Simulation summary

[rev-vdW-DF2] RuCl2(CO)3 adsorbed on Ru(0001) with an Zn precoverage of 15.7 nm⁻², in-plane cell area 1.02 nm² (remark: it may split as it lands): net adsorbate charge (Bader partitioning of the electron density) = -0.76 e, ΔWF on adsorption = 0.14 eV, harmonic ν_max of the adsorbate = 2053 cm^-1